Q: What does r2SCAN give for a neutral O monovacancy in B6HoO18ScSr6 (No. 148) (remark: 4f moments left out)?
A: The change in total cell magnetization due to one vacancy is 0.00 Bohr magnetons.

Q: What does r2SCAN+rVV10 give for MgOSc2 (No. 166)?
A: The V/N is 17.1 Å³/atom.